{"formula": "tetra-auricupride (CuAu)", "case": "(101) face, 11.1-Å-thick slab", "xc": "HSE06", "remark": "doubtful", "E_vac − E_F [eV]": 4.85}
{"formula": "hexagonal Co6ScGe6 (10-11) surface", "sg": "P6/mmm", "case": "7.5-Å-thick slab", "xc": "HISS", "E_vac − E_F [eV]": 5.10}
{"formula": "orthorhombic AgCa2N (001) surface", "sg": "Cmcm", "case": "7.3-Å-thick slab", "xc": "HSE06", "E_vac − E_F [eV]": 2.50}
{"formula": "hexagonal AlCrTi4N2 (11-20) surface", "sg": "P-6m2", "case": "5.9-Å-thick slab", "xc": "r2SCAN", "remark": "doubtful", "E_vac − E_F [eV]": 3.19}
{"formula": "tetragonal Zn2SrGeSi (100) surface", "sg": "I4mm", "case": "4.3-Å-thick slab", "xc": "PBEsol", "E_vac − E_F [eV]": 3.49}
{"formula": "orthorhombic Nb3As2P (010) surface", "sg": "Imm2", "case": "5.1-Å-thick slab", "xc": "PBEsol", "E_vac − E_F [eV]": 4.62}
{"formula": "orthorhombic Ru6V5Mg (001) surface", "sg": "Immm", "case": "6.3-Å-thick slab", "xc": "PBEsol", "E_vac − E_F [eV]": 4.98}
{"formula": "tetragonal CrSi (101) surface", "sg": "P4/nmm", "case": "10.3-Å-thick slab", "xc": "HSE06", "E_vac − E_F [eV]": 4.87, "lab value": "CrSi (P213): work function 3.47 eV (298 K)"}
{"formula": "monoclinic Bi2In3Ca (001) surface", "sg": "C2/c", "case": "4.5-Å-thick slab", "xc": "r2SCAN", "remark": "doubtful", "E_vac − E_F [eV]": 4.28}
{"formula": "tetragonal CuSc3Mg2 (110) surface", "sg": "P4/mmm", "case": "4.6-Å-thick slab", "xc": "PBEsol", "E_vac − E_F [eV]": 3.37}
{"formula": "hexagonal NbS2", "sg": "P-6m2", "case": "sheet, thickness of 2 layers", "xc": "v2-sregTM", "E_vac − E_F [eV]": 6.23}
{"formula": "orthorhombic Ni3K2Se4 (010) surface", "sg": "Fddd", "case": "7.8-Å-thick slab", "xc": "HSE06", "E_vac − E_F [eV]": 4.50}